Simulation summary

- ordered Ba₁.₅Ca₀.₅Sn (#72): r2SCAN formation energy -0.7 eV per atom
- Ag₆AtCl₅ (#12): r2SCAN formation energy -0.5 eV per atom
- NaRu2O4 (Pnma): r2SCAN formation energy -1.3 eV per atom
- Hf₃Co₈Zn (#160): r2SCAN formation energy -0.2 eV per atom
- Ce₃Ni₄Si₄ (#71): r2SCAN formation energy -0.8 eV per atom
- Ta₅Ga₃B (#193): r2SCAN formation energy -0.5 eV per atom
- Y₃RhO₆ (#148): r2SCAN formation energy -3.1 eV per atom
- K₅EuMo₄O₁₆ (#10): r2SCAN formation energy -2.4 eV per atom
- magnesium amidoborane monoammoniate (#14): r2SCAN+rVV10 formation energy -0.4 eV per atom
- K2Cd3Br8 (C2/m): r2SCAN+rVV10 formation energy -1.3 eV per atom
- Ce₂AgO₂S₂ (#164): r2SCAN formation energy -2.5 eV per atom
- Nb₄VMo (#164): r2SCAN formation energy 0.0 eV per atom
- monoclinic telluric acid (H₆TeO₆): r2SCAN+rVV10 formation energy -1.1 eV per atom; vs measured: formation enthalpy -1298.7 kJ/mol (298 K)
- CaSc₂Au₄Zn (#166): r2SCAN formation energy -0.7 eV per atom
- YPt3Cu2 (P6/mmm): r2SCAN formation energy -0.7 eV per atom
- Sr₂ZrVO₆ (#2): r2SCAN+U formation energy -3.3 eV per atom